First-principles data

With r²SCAN shifted to the HSE06 gap+SOC, we obtain for IrAgFr2F6 [Fm-3m, #225] a long-wavelength refractive index of 1.71, a high-frequency dielectric constant ε∞ of 2.93, a real refractive index (589 nm) of 1.73, a νd of 47, an optical absorption edge at 1 μm⁻¹ (direct transitions only) of 4.31 eV and a calculated optical absorption onset relative to Eg of 1.14 eV. Calculations on PbCd(BO3)2 [R-3] with r²SCAN shifted to the HSE06 gap yield a long-wavelength refractive index of 1.96, a high-frequency dielectric constant ε∞ of 3.83, a real refractive index (589 nm) of 2.02, an optical anisotropy Δn in the long-wavelength limit of 0.138, a birefringence at a wavelength of 589 nm of 0.165 and a νd of 20.